[DFT (r2SCAN)] ScGaAlN3 in P3m1, -0.5% uniaxial strain along [1-100]: lowest zone-center optical phonon frequency (negative if imaginary) = 138.6 cm⁻¹, average κL at 300 K = 11.19 W/m-K, κph(300 K) perpendicular to the c axis = 12.37 W/m-K, c-axis lattice thermal conductivity at 300 K = 8.847 W/m-K, average lattice thermal conductivity of the isotopically pure crystal at 300 K = 11.23 W/m-K
[DFT (r2SCAN)] ordered Sr0.8Ba0.2Te in #139: lowest zone-center optical phonon frequency (negative if imaginary) = 29.93 cm⁻¹, average κL at 300 K = 6.195 W/m-K, κph(300 K) perpendicular to the c axis = 7.184 W/m-K, average lattice thermal conductivity of the isotopically pure crystal at 300 K = 6.355 W/m-K